Computed values

boron impurity at the CSL Σ3 (112)[1-10] symmetric tilt boundary in face-centred cubic iridium, most open Ir substitutional site, solute coverage 1/0.72 nm⁻² | DFT (r2SCAN) (remark: this method missed its lab check; the solute relaxes over 1 Å off that site) | energy change on moving the solute from an interstitial site in bulk Ir to the segregation site -0.12 eV